First-principles data

Crystal & Space group & Case & Method & Result \\
\hline
Cu2Sc3GaO8 & R-3m & +1.5% biaxial strain in the (11-20) plane & GGA-PBE & atomic volume 12 A^3/atom \\
ZrSSe & - & sheet & PET-OMAD-S (machine-learned potential) & wavenumber of the lowest-lying optical phonon at the Brillouin zone centre (negative if imaginary) 114.9 cm^-1 \\